DFT results

| crystal | method | remark | result |
|---|---|---|---|
| RbNdSe2(0001) (R-3m)/InP(111)B (F-43m) heterostructure | r2SCAN+rVV10 with HSE06 band edges | 4f levels left out | valence band offset ΔE_v (positive if lower in InP) -0.212 eV; conduction band offset ΔE_c (positive if lower in InP) 0.915 eV |
| Fd-3m La2Hf2O7(110) on I-42d CuGaSe2(110) | r2SCAN+rVV10 with HSE06 band edges | - | valence band offset ΔE_v (positive if lower in CuGaSe2) -2.62 eV; conduction band offset ΔE_c (positive if lower in CuGaSe2) 1.92 eV |
| P-43m Cu3VSe4(100) on Fd-3m Si(100) | r2SCAN+rVV10 with HSE06 band edges | - | valence band offset ΔE_v (positive if lower in Si) -0.180 eV; conduction band offset ΔE_c (positive if lower in Si) 0.401 eV |
| F-43m BeSe(110) on Ima2 Ca2Ga2O5(010) | r2SCAN+rVV10 with HSE06 band edges | - | valence band offset ΔE_v (positive if lower in Ca2Ga2O5) 1.87 eV; conduction band offset ΔE_c (positive if lower in Ca2Ga2O5) 1.20 eV |
| P4/n SrBr2(001) on P41212 SiO2(001) | r2SCAN+rVV10 with HSE06 band edges | - | valence band offset ΔE_v (positive if lower in SiO2) 1.88 eV; conduction band offset ΔE_c (positive if lower in SiO2) -0.166 eV |
| Fm-3m MgSe(100) on F-43m SiGe(110) | r2SCAN+rVV10 with HSE06 band edges | - | valence band offset ΔE_v (positive if lower in SiGe) -1.49 eV; conduction band offset ΔE_c (positive if lower in SiGe) 0.0433 eV |
| CdS(100) (F-43m)/AgGaS2(101) (I-42d) heterostructure | r2SCAN+rVV10 with HSE06 band edges | - | valence band offset ΔE_v (positive if lower in AgGaS2) -0.224 eV; conduction band offset ΔE_c (positive if lower in AgGaS2) -0.384 eV |
| ZnAl2Se4(100) (I-4)/CuInSe2(103) (I-42d) heterostructure | r2SCAN+rVV10 with HSE06 band edges | - | valence band offset ΔE_v (positive if lower in CuInSe2) -0.858 eV; conduction band offset ΔE_c (positive if lower in CuInSe2) 1.63 eV |
| BN(100) (F-43m)/ScN(100) (Fm-3m) heterostructure | r2SCAN+rVV10 with HSE06 band edges | - | valence band offset ΔE_v (positive if lower in ScN) -0.497 eV; conduction band offset ΔE_c (positive if lower in ScN) 4.37 eV |
| Ta2O5(111) (C2/c)/BaGeF6(10-10) (R-3m) heterostructure | r2SCAN+rVV10 with HSE06 band edges | - | valence band offset ΔE_v (positive if lower in BaGeF6) 3.07 eV; conduction band offset ΔE_c (positive if lower in BaGeF6) -0.798 eV |
| PbSe(111) (Fm-3m)/YOF(0001) (R-3m) heterostructure | r2SCAN+rVV10 with HSE06 band edges | - | valence band offset ΔE_v (positive if lower in YOF) 3.53 eV; conduction band offset ΔE_c (positive if lower in YOF) -2.82 eV |
| AlTaO4(001) (Pbcn)/TiO2(101) (P4_2/mnm) heterostructure, fit 2 | r2SCAN+rVV10 with HSE06 band edges | - | valence band offset ΔE_v (positive if lower in TiO2) -0.745 eV; conduction band offset ΔE_c (positive if lower in TiO2) 0.863 eV |
| LaSb5O12(10-14) (R-3m)/CuGaS2(110) (I-42d) heterostructure | r2SCAN+rVV10 with HSE06 band edges | - | valence band offset ΔE_v (positive if lower in CuGaS2) -0.890 eV; conduction band offset ΔE_c (positive if lower in CuGaS2) 1.63 eV |
| BeS(110) (F-43m)/BiGaO3(100) (Pcca) heterostructure | r2SCAN+rVV10 with HSE06 band edges | - | valence band offset ΔE_v (positive if lower in BiGaO3) 0.754 eV; conduction band offset ΔE_c (positive if lower in BiGaO3) 1.89 eV |
| Sc2Si2O7(110) (C2/m)/InGaAs2(100) (P-4m2) [zincblende (110)] heterostructure | r2SCAN+rVV10 with HSE06 band edges | - | valence band offset ΔE_v (positive if lower in InGaAs2) -3.65 eV; conduction band offset ΔE_c (positive if lower in InGaAs2) 2.18 eV |
| PbSe(110) (Fm-3m)/LaAlO3(110) (Pm-3m) heterostructure | r2SCAN+rVV10 with HSE06 band edges | - | valence band offset ΔE_v (positive if lower in LaAlO3) 2.58 eV; conduction band offset ΔE_c (positive if lower in LaAlO3) -1.98 eV |
| I4mm BaSrTi2O6(110) [perovskite (100)] on F-43m BN(100) | r2SCAN+rVV10 with HSE06 band edges | - | valence band offset ΔE_v (positive if lower in BN) -1.34 eV; conduction band offset ΔE_c (positive if lower in BN) -3.82 eV |
| BP(100) (F-43m)/BaHBr(001) (P4/nmm) heterostructure | r2SCAN+rVV10 with HSE06 band edges | - | valence band offset ΔE_v (positive if lower in BaHBr) -0.161 eV; conduction band offset ΔE_c (positive if lower in BaHBr) -2.29 eV |
| CaO(100) (Fm-3m)/Ca3SnO(100) (Pm-3m) heterostructure | r2SCAN+rVV10 with HSE06 band edges | - | valence band offset ΔE_v (positive if lower in Ca3SnO) -4.52 eV; conduction band offset ΔE_c (positive if lower in Ca3SnO) 0.550 eV |
| ZrSe2(0001) (P-3m1)/RbAu(110) (Pm-3m) heterostructure | r2SCAN+rVV10 with HSE06 band edges | - | valence band offset ΔE_v (positive if lower in RbAu) -1.39 eV; conduction band offset ΔE_c (positive if lower in RbAu) -0.720 eV |
| Sr3BiN(110) (Pm-3m)/SrF2(111) (Fm-3m) heterostructure, fit 2 | r2SCAN+rVV10 with HSE06 band edges | - | valence band offset ΔE_v (positive if lower in SrF2) 7.78 eV; conduction band offset ΔE_c (positive if lower in SrF2) -0.564 eV |
| Si(111) (Fd-3m)/TeO3(10-11) (R-3c) heterostructure | r2SCAN+rVV10 with HSE06 band edges | - | valence band offset ΔE_v (positive if lower in TeO3) 2.49 eV; conduction band offset ΔE_c (positive if lower in TeO3) 0.455 eV |
| Fm-3m GeTe(111) on F-43m AlSb(111)A, fit 4 | r2SCAN+rVV10 with HSE06 band edges | - | valence band offset ΔE_v (positive if lower in AlSb) 0.676 eV; conduction band offset ΔE_c (positive if lower in AlSb) -0.597 eV |
| Fm-3m BaO(100) on I4/mmm Nd2O2Te(101), fit 2 | r2SCAN+rVV10 with HSE06 band edges | 4f levels left out | valence band offset ΔE_v (positive if lower in Nd2O2Te) -1.47 eV; conduction band offset ΔE_c (positive if lower in Nd2O2Te) -0.418 eV |
| Se(10-10) (P3_121)/ZrO2(110) (Fm-3m) heterostructure | r2SCAN+rVV10 with HSE06 band edges | - | valence band offset ΔE_v (positive if lower in ZrO2) 1.60 eV; conduction band offset ΔE_c (positive if lower in ZrO2) -1.82 eV |
| Fm-3m NaBr(110) on Cm InGa3N4(010) [wurtzite (11-20)] | r2SCAN+rVV10 with HSE06 band edges | - | valence band offset ΔE_v (positive if lower in InGa3N4) -1.85 eV; conduction band offset ΔE_c (positive if lower in InGa3N4) 1.30 eV |
| F-43m CdS(110) on Cm ScAl3N4(010) [wurtzite (11-20)] | r2SCAN+rVV10 with HSE06 band edges | - | valence band offset ΔE_v (positive if lower in ScAl3N4) 0.402 eV; conduction band offset ΔE_c (positive if lower in ScAl3N4) -2.53 eV |
| Na2PtO2(011) (Immm)/ZnO(10-10) (P6_3mc) heterostructure | r2SCAN+rVV10 with HSE06 band edges | - | valence band offset ΔE_v (positive if lower in ZnO) 0.834 eV; conduction band offset ΔE_c (positive if lower in ZnO) 1.50 eV |
| Fddd RuAl2(001) on F-43m GaN(110) | r2SCAN+rVV10 with HSE06 band edges | - | valence band offset ΔE_v (positive if lower in GaN) 2.15 eV; conduction band offset ΔE_c (positive if lower in GaN) -0.257 eV |
| CaSe(100) (Fm-3m)/AgInSe2(101) (I-42d) heterostructure | r2SCAN+rVV10 with HSE06 band edges | - | valence band offset ΔE_v (positive if lower in AgInSe2) -0.0924 eV; conduction band offset ΔE_c (positive if lower in AgInSe2) 1.87 eV |
| MgO(100) (Fm-3m)/KDyS2(10-14) (R-3m) heterostructure | r2SCAN+rVV10 with HSE06 band edges | 4f levels left out | valence band offset ΔE_v (positive if lower in KDyS2) -0.590 eV; conduction band offset ΔE_c (positive if lower in KDyS2) 2.94 eV |
| SiC(110) (F-43m)/BaBiO3(111) (C2/m) heterostructure | r2SCAN+rVV10 with HSE06 band edges | - | valence band offset ΔE_v (positive if lower in BaBiO3) -0.572 eV; conduction band offset ΔE_c (positive if lower in BaBiO3) 1.06 eV |